Calculated properties

CH₃N* dissociation into CH₂N* + H* on ScSi(010) (Sc/Si termination, c < a < b setting) | rev-vdW-DF2 (remark: not checked against measurements) | reaction energy (each species adsorbed separately): -0.01 eV
interstitially incorporated P in amorphous ZrB₂, largest interstitial voids as initial sites, relaxed, arithmetic mean over sites | PBEsol on r2SCAN geometries (remark: the same calculation in r2SCAN missed its lab check; a learned potential made the glass; other atoms move most in some hops; single hops understate the barrier to diffusion) | barrier of the easiest single hop: 1.35 eV | solution energy at the easiest hop's saddle (against bulk P): 1.05 eV
Ru₂Al₃ (I4/mmm, #139), Brᵢ migration | r2SCAN+rVV10 on rescaled r2SCAN geometries (remark: not checked against measurements; the small cell strains the interstitial, raising its energy; the small cell strains the saddle, raising its energy; reaching this path from the most stable site may cost more) | migration barrier for diffusion in three dimensions (without zero-point energy): 3.21 eV | migration barrier for diffusion in three dimensions (with zero-point energy from r2SCAN): 3.20 eV
O_i near the SiO₂/4H-SiC(11̄00) interface, in 4H-SiC at 5.5 Å from interface 2, charge-dependent bonding: 1 C + 1 Si (0), 4 Si (-2) | hybrid DFT (HSE06) (remark: one site in one model; a metastable level; its depth differs with its charge; this method missed its lab check; includes rebonding) | mass-weighted displacement ΔQ between the charge states (-1/-2): 10.1 amu^½ Å
adsorbate-free Cu(111), band of the C-H stretch of CH bonded to two C and Cu (4 modes per cell) at the reacting site after the step RuCp2 → Ru(C5H5)* + C5H5*, 0.9 nm² surface cell | DFT (PBEsol) (remark: such values missed their lab check in r2SCAN+rVV10; the product may have lower forms) | harmonic wavenumber (intensity-weighted mean): 3104 cm-1
2D SnGeSeTe sheet with the SnS prototype structure, Ge and Te on the upper face and Sn and Se on the lower face, polar distortion along zigzag, clamped to the polar-phase lattice constants | DFT (LDA) (remark: not checked against measurements) | energy relative to the polar form: 1.38 meV per 4-atom cell
4H-silicon carbide, Ag substituting for Si, 4H polytype, charge -1, spin 1, on the hexagonal site of Si, about C3v symmetry, nucleus: Si with 4 C at 1.81 to 1.90 Å, 3.31 Å from the atom with the most spin, mean of 3 alike | hybrid DFT (HSE06) | net spin on the atom (in its Voronoi cell): 0.006 electrons | net s spin on the atom (in its PAW sphere): 0.001 electrons | net p spin on the atom (in its PAW sphere): 0.002 electrons | net d spin on the atom (in its PAW sphere): 0.001 electrons
a 3-atom Fe cluster on bare RuO2(110), unreacted with the surface | RPBE (remark: the same calculation in r2SCAN+rVV10 missed its lab check; rests on an intact structure that is metastable against reacting with the surface; the slab's magnetism may be an artefact) | energy of the heaped or upright form less the flat-lying form: 1.13 eV